Q: What does r2SCAN+rVV10 give for the etch step (*O)3SiH + HF(g) + HF(g) → (*O)2SiHF + *OH + HF(g) (HF breaking the Si-O back bond, with a second HF as the proton's relay) on α-cristobalite SiO2(101) with 4.9 Si-H per nm² (computational cell spanning 1.63 nm² in the surface plane) (remark: charges from the smooth valence density)?
A: The atoms-in-molecules charge on the reacting silicon atom in the transition structure is 3.10 e and the atoms-in-molecules charge on the reacting oxygen atom in the transition structure is -1.56 e.